DFT results

Calculations on Hf₂MoC₃ (space group #164) with r2SCAN yield an energy of formation of -0.71 eV/atom.

With HSE06, we obtain for Li2GeTeO6 (space group R3) an energy of formation of -1.62 eV/atom.

Calculations on Y₃MgO (space group #221) with r2SCAN+rVV10 yield an energy of formation of -1.34 eV/atom.

With r2SCAN, we obtain for Ba₂₄FeMo₇O₄₈ (space group #1) an energy of formation of -2.75 eV/atom.